DFT results

amorphous InGaZnO4 with a low mass density of 5.53 g cm⁻³, O atom (bonded to 1 In and 2 Ga; 2.91 Å from the defect) at interstitial H (charge -1; as H on metal; nearest metals In at 1.8 Å, In at 2.3 Å, Ga at 3.2 Å, Zn at 3.5 Å and Ga at 3.5 Å) by r2SCAN meta-GGA (remark: such values missed their lab check; a learned potential made the glass; usually not the lowest form at this charge) -> NQCC C_Q for ¹⁷O 5.47 MHz, electric field gradient asymmetry parameter 0.30